DFT (PBEsol) run on A15 V3Pt finished: energy of formation = -0.45 eV per atom
RPA@r2SCAN run on Sr3PbTe4 (P4/mmm) finished: energy of formation = -1.63 eV per atom
DFT (r2SCAN) run on WAlSe2S2 (Cmmm) finished: energy of formation = -0.56 eV per atom
MS0 run on Sc3ZnO (Pm-3m) finished: energy of formation = -1.46 eV per atom
DFT (r2SCAN) run on BaIrTe (P-6m2) finished: energy of formation = -0.79 eV per atom
DFT (r2SCAN) run on Na2TeCl4I2 (I4/m) finished: energy of formation = -1.15 eV per atom
N12 run on AlBiSe3 (C2/m) (remark: doubtful: it includes the strain energy of another functional's geometry) finished: energy of formation = -0.39 eV per atom
WC run on ordered MgSe0.5Te0.5 (R-3m) finished: energy of formation = -1.08 eV per atom
PET-MAD-S 1.6 (machine-learned potential) run on V2Ag (Fmmm) finished: energy of formation = 0.16 eV per atom
HSE06+D3(BJ) run on V2PtS4Se2 (C2/m) finished: energy of formation = -0.84 eV per atom
vdW-DF2 run on ordered Al0.25Ga0.75O (P1) finished: energy of formation = -2.05 eV per atom
PET-OMAD-S (machine-learned potential) run on Rb3I2Cl (Cmcm) finished: energy of formation = -1.69 eV per atom
DFT (r2SCAN) run on La3LuN2Se2F2 (Cm) finished: energy of formation = -2.63 eV per atom
DFT (LDA) run on Hf3Te2Se (R32) finished: energy of formation = -0.92 eV per atom
DFT (r2SCAN) run on Sn4SSe2Te (C2/m) finished: energy of formation = -0.35 eV per atom
hybrid DFT (HSE06) run on Cr2Ta2C3 (C2/m) finished: energy of formation = -0.18 eV per atom